PET-MAD-S 1.6 (machine-learned potential) gives tetragonal Sc$_{2}$AlN$_{3}$ (I4/mmm) (remark: without LO-TO splitting) a highest-frequency Γ mode without LO–TO splitting of 731 cm-1.